First-principles data

crystal & case & functional & remark & mean effective coordination number (ECoN) of Ti & avg. bond length (Ti) [Å] & ⟨q_Bader⟩ of Ti [e] & mean per-bond change in bond vector at large distances from the dopants [Å] \\
\hline
freestanding (111)-oriented monoclinic HfO2 (P21/c) thin film with a thickness of 6 cation layers & unpassivated slab, 1 Ti in place of Hf per 49 Å² in-plane cell, dopants in the innermost layers & r2SCAN+rVV10 & not checked against measurements & 5.8 & 2.010 & 2.34 & 0.01 \\
freestanding (001)-oriented monoclinic ZrO2 (P21/c) thin film with a thickness of 6 cation layers & 2x1 cell, bare film, Ti-doped at 1 Zr sites, cell area 54 Å², dopants at the surface cation sites & r2SCAN+rVV10 & not checked against measurements & 4.2 & 1.874 & 2.25 & 0.00 \\